DFT results

Q: What does DFT (r2SCAN) give for the Σ29 (520)[001] symmetric tilt grain boundary in bcc Mo?
A: The maximum interstitial hole radius (hole center to nearest nucleus) is 2.15 Å.